B2GP-PLYP-D3(BJ)//ωB97X-D3(BJ) gives the electron-attachment-induced cleavage of vapor-phase TiFCl₃ into neutral TiFCl₂ and the atomic chlorine anion (remark: not checked against measurements) a 0 K thermochemical limit for the reaction of 0.47 eV.
PBE0-D3(BJ)//ωB97X-D3(BJ) gives the RuH⁺ + PF₃ + 2e⁻ channel in electron ionization of gas-phase RuH(PF₃) (remark: not checked against measurements; a ground state's spin is unsure) a 0 K thermochemical limit for the reaction of 10.31 eV.
r2SCAN-D4//ωB97X-D3(BJ) predicts that dissociative electron capture by gaseous WO(NH₂) to give W(NH₂)⁻ and atomic oxygen (remark: not checked against measurements) has a 0 K thermochemical limit for the reaction of 7.18 eV.
CCSD(T)//ωB97X-D3(BJ) predicts that electron-impact ion-pair formation from gas-phase P(O)H giving PO⁺ and H⁻ (remark: not checked against measurements) has a 0 K thermochemical limit for the reaction of 10.43 eV.